Simulation summary

PET-OMat-S+D3(BJ) (machine-learned potential) predicts that TeSePtS6 [Cm] (remark: doubtful: the cell and its end members may not have kept one structure) has a mixing enthalpy with respect to C2/m Te₂PtS₆ and C2/m Se₂PtS₆ of 6.125 meV/atom.